{"formula": "Zr2Nb2WRe", "sg": "C2/m, monoclinic", "xc": "DFT (PBE)", "density of states within about 0.2 eV of the Fermi energy [states/eV per atom]": 0.642}
{"formula": "HgSn2", "sg": "Fm-3m", "xc": "DFT (PBE)", "remark": "doubtful", "density of states within about 0.2 eV of the Fermi energy [states/eV per atom]": 0.366, "average band velocity magnitude at E_F [10⁵ m/s]": 7.190}
{"formula": "Ti2PdRuSi4", "sg": "Pm", "case": "at 3 GPa", "xc": "WC", "density of states within about 0.2 eV of the Fermi energy [states/eV per atom]": 0.648}
{"formula": "Re6SnGeC2", "sg": "P4/mmm, tetragonal", "xc": "DFT (PBE)", "density of states within about 0.2 eV of the Fermi energy [states/eV per atom]": 0.964}
{"formula": "HfTiIr2Si4", "sg": "Pm, monoclinic", "case": "+2% biaxial strain in the (001) plane", "xc": "optB88-vdW", "density of states within about 0.2 eV of the Fermi energy [states/eV per atom]": 0.553}
{"formula": "TiMo3N4", "sg": "P2/m, monoclinic", "xc": "RPBE", "density of states within about 0.2 eV of the Fermi energy [states/eV per atom]": 0.452}
{"formula": "LaAu2", "sg": "Imma, orthorhombic", "xc": "DFT (r2SCAN)", "density of states within about 0.2 eV of the Fermi energy [states/eV per atom]": 0.752}
{"formula": "dyscrasite (Ag3Sb)", "sg": "Pmm2, orthorhombic", "case": "+1.6% uniaxial strain along [100]", "xc": "DFT (r2SCAN)", "density of states within about 0.2 eV of the Fermi energy [states/eV per atom]": 0.275, "average band velocity magnitude at E_F [10⁵ m/s]": 9.166, "strain energy E_s [meV/atom]": 0.782, "uniaxial stress (tension positive) [GPa]": 0.675}
{"formula": "bcc Mo", "case": "+1.5% biaxial strain in the (001) plane", "xc": "LAK", "density of states within about 0.2 eV of the Fermi energy [states/eV per atom]": 0.538, "average band velocity magnitude at E_F [10⁵ m/s]": 8.312}
{"formula": "Cs2BaHfS4", "sg": "P-3m1", "xc": "DFT (r2SCAN)", "density of states within about 0.2 eV of the Fermi energy [states/eV per atom]": 0.682}
{"formula": "TiP-type ZrAs", "sg": "P63/mmc", "xc": "DFT (r2SCAN)", "density of states within about 0.2 eV of the Fermi energy [states/eV per atom]": 0.329}
{"formula": "Sn2Si2CGe3", "sg": "R3m, rhombohedral", "case": "at 1 GPa", "xc": "DFT (PBEsol)", "density of states within about 0.2 eV of the Fermi energy [states/eV per atom]": 0.249}
{"formula": "YH3", "sg": "Fm-3m", "case": "+2.4% biaxial strain in the (001) plane", "xc": "AM05", "density of states within about 0.2 eV of the Fermi energy [states/eV per atom]": 0.081, "strain energy E_s [meV/atom]": 0.762, "mean biaxial stress (tension positive) [GPa]": 1.402}
{"formula": "BiFeO3", "sg": "R3c", "xc": "DFT (r2SCAN)", "density of states within about 0.2 eV of the Fermi energy [states/eV per atom]": 0.381, "spin polarisation near the Fermi level [%]": -45.55, "largest on-site spin moment [μ_B]": 3.407, "observed": "ordered moment = 3.7 μB (perovskite, for Fe, neutron diffraction)"}
{"formula": "In5N2Sb2As", "sg": "C2, monoclinic", "xc": "DFT (PBEsol)", "remark": "doubtful", "density of states within about 0.2 eV of the Fermi energy [states/eV per atom]": 0.024}
{"formula": "Ta3W2Pt5", "sg": "P4/mmm, tetragonal", "xc": "DFT (PBE)", "density of states within about 0.2 eV of the Fermi energy [states/eV per atom]": 0.691}
{"formula": "ZrTiN", "sg": "Cmmm, orthorhombic", "xc": "DFT-LDA", "density of states within about 0.2 eV of the Fermi energy [states/eV per atom]": 0.559}
{"formula": "MgCu2", "sg": "Fd-3m, cubic", "xc": "DFT (PBEsol)", "density of states within about 0.2 eV of the Fermi energy [states/eV per atom]": 0.411}
{"formula": "zincblende GaBi", "xc": "revPBE+D3(BJ)", "density of states within about 0.2 eV of the Fermi energy [states/eV per atom]": 0.083}
{"formula": "Zr3CN", "sg": "R-3", "case": "-3% biaxial strain in the (0001) plane", "xc": "DFT (r2SCAN)", "density of states within about 0.2 eV of the Fermi energy [states/eV per atom]": 0.633}
{"formula": "ZnMnTe2", "sg": "P-3m1", "xc": "WC", "remark": "not the ground state", "density of states within about 0.2 eV of the Fermi energy [states/eV per atom]": 0.554, "average band velocity magnitude at E_F [10⁵ m/s]": 4.216, "spin polarisation near the Fermi level [%]": 0.93, "largest on-site spin moment [μ_B]": 3.866}
{"formula": "B2 NiAl", "sg": "Pm-3m", "case": "-0.8% biaxial strain in the (111) plane", "xc": "DFT (PBEsol)", "density of states within about 0.2 eV of the Fermi energy [states/eV per atom]": 0.406, "average band velocity magnitude at E_F [10⁵ m/s]": 7.440, "strain energy E_s [meV/atom]": 1.880, "mean biaxial stress (tension positive) [GPa]": -3.133}
{"formula": "MoNb", "sg": "P4/mmm, tetragonal", "xc": "r²SCAN+rVV10", "remark": "doubtful", "density of states within about 0.2 eV of the Fermi energy [states/eV per atom]": 0.615, "average band velocity magnitude at E_F [10⁵ m/s]": 7.605}
{"formula": "TaMoSe2Te2", "sg": "P3m1, trigonal", "case": "+2.4% biaxial strain in the (0001) plane", "xc": "DFT-LDA", "density of states within about 0.2 eV of the Fermi energy [states/eV per atom]": 0.529, "strain energy E_s [meV/atom]": 14.41, "mean biaxial stress (tension positive) [GPa]": 4.206}